When the reaction N2H4* → NH2NH* + H* on Rh(111) precovered with 1.3 (Cp) per nm² (1.57 nm² cell) is calculated with r2SCAN+rVV10//rev-vdW-DF2 (remark: the same calculation in rev-vdW-DF2 missed its lab check on clean surfaces' barriers; the slab's lower magnetic state isn't used; the clean surface's cell may differ in width), the coverage-induced shift of the transition-state energy from its clean-surface value, both relative to the gas phase is 0.18 eV.
When the reaction Ru(cymene)(chd)* + O* → Ru(cyclo[C(C(CH3)2)CHCHC(CH3)CHCH])(chd)* + OH* on Ru(0001) precovered with 5.0 O per nm² (1.59 nm² cell, chd: 1,3-cyclohexadiene, cymene: p-cymene) is calculated with RPBE//rev-vdW-DF2 (remark: the clean surface's cell may differ in width), the coverage-induced shift of the transition-state energy from its clean-surface value, both relative to the gas phase is 0.98 eV.
When the transfer of one oxygen atom from HCOOH* to the surface, leaving CHOH*, on Ir(211) initially covered with 1.6 EtCp groups/nm² (1.82 nm² surface supercell) is calculated with optB88-vdW//rev-vdW-DF2 (remark: the same calculation in rev-vdW-DF2 missed its lab check on clean surfaces' barriers; the clean surface's cell may differ in width), the coverage-induced shift of the transition-state energy from its clean-surface value, both relative to the gas phase is 0.00 eV.
We ran RPBE//rev-vdW-DF2 on CH$_{3}$CH(CH$_{3}$)OH* → CH$_{3}$CH(CH$_{3}$)O* + H* on Mo(110) precovered with 10.7 CO/nm² (1.12 nm² surface supercell) (remark: it binds differently on the clean surface) and found that its coverage-induced shift of the transition-state energy from its clean-surface value, both relative to the gas phase is 2.45 eV.